First-principles data

1. rhombohedral Sc₂Mn₂Zn₁₅ [R3̄m, #166]: DFT (r2SCAN) Fermi-level density of states 0.36 per eV per atom
2. tetragonal La₂BiSb₄ [P4̄m2, #115]: r²SCAN+rVV10 Fermi-level density of states 0.39 per eV per atom
3. rhombohedral Cs₃Rb₄NaCl₈ [R3̄m, #166]: r²SCAN+rVV10 conduction-band effective mass 0.45 m_0
4. trigonal TlBaPuCl₆ [P3̄1c, #163]: r²SCAN+rVV10 net spin moment 0.56 Bohr magnetons per atom